DFT results

According to DFT (r2SCAN), V_O defect in amorphous In-Ga-Zn oxide, In/Ga/Zn = 4/1/1 (averaged over O sites coordinated by 3 In) (remark: a learned potential made the glass; not checked against measurements) has an energy offset from the mean O site, q = +2 of -0.11 eV.
According to DFT (r2SCAN), an O vacancy in amorphous In-Ga-Zn oxide (In:Ga:Zn = 1:3:6) (mean over O sites bonded to 2 Ga + 1 Zn) (remark: a learned potential made the glass; not checked against measurements) has an energy offset from the mean O site, q = +2 of 0.34 eV.
According to DFT (r2SCAN), O-vacancy defect in low-density a-InGaZnO4 (5.53 g cm⁻³) (averaged over O sites coordinated by 3 In) (remark: a learned potential made the glass; not checked against measurements) has an energy offset from the mean O site, q = +2 of -0.22 eV.
According to DFT (r2SCAN), interstitial H in amorphous In-Ga-Zn oxide (In:Ga:Zn = 2:1:3) (mean over O sites bonded to 2 In + 1 Zn) (remark: a learned potential made the glass; not checked against measurements) has an energy offset from the mean O site, q = +1 of -0.33 eV.
At the DFT (r2SCAN) level, H interstitial in 3:2:1 (In:Ga:Zn) amorphous In-Ga-Zn oxide (averaged over oxygen sites bound to 1 indium, 1 gallium and 2 zinc atoms) (remark: a learned potential made the glass; not checked against measurements) shows an energy offset from the mean O site, q = +1 of 0.14 eV.
At the DFT (r2SCAN) level, V_O defect in amorphous In-Ga-Zn oxide, In/Ga/Zn = 4/2/3 (mean over O[1In+3Zn] environments) (remark: a learned potential made the glass; not checked against measurements) shows an energy offset from the mean O site, q = +2 of -0.04 eV.
According to DFT (r2SCAN), O-vacancy defect in an a-In-Zn-O film composition of In:Zn = 1:2 (atomic) (mean over O[2In+2Zn] environments) (remark: a learned potential made the glass; not checked against measurements) has an energy offset from the mean O site, q = +2 of -0.03 eV.
At the DFT (r2SCAN) level, H interstitial in 1:3:2 (In:Ga:Zn) amorphous In-Ga-Zn oxide (mean over O[2Ga+2Zn] environments) (remark: a learned potential made the glass; not checked against measurements) shows an energy offset from the mean O site, q = +1 of 0.20 eV.